Simulation summary

Calculations on TlZnGaO4 (R3m) with r²SCAN yield an E_f of -1.48 eV/atom. Calculations on Sc2Cd3In3 (Pmmm) with r²SCAN yield a net magnetic moment μ of 0.00 μB per atom. Calculations on olivine-type Mg₂GeSe₄ with r2SCAN+rVV10 yield an E_f of -0.99 eV/atom. With r²SCAN, we obtain for Sr3Cd11 (Immm) a r2SCAN resistivity of a square wire of width 8 nm at 300 K, including any spin-orbit correction of 40.7 μΩ·cm, a Drude relaxation time at 300 K of 8.9 fs, an electrical resistivity due to phonon scattering at 77 K in the Ziman approximation, using r2SCAN with any correction for spin-orbit interaction of 7.48 μΩ·cm, a r2SCAN plasma frequency of 4.06 eV, a r2SCAN phonon-limited temperature coefficient of resistivity α at 300 K with any correction for spin-orbit coupling of 0.340 % per K and a ratio of worst-direction to best-direction resistivity in r2SCAN, after any SOC correction of 1.61.